Simulation summary

[r2SCAN meta-GGA] β-Rb₂C₂O₄: C11 = 71.4 GPa, C12 = 27.8 GPa, C13 = 16.1 GPa, C22 = 60.1 GPa, C23 = 16.3 GPa, C33 = 46.8 GPa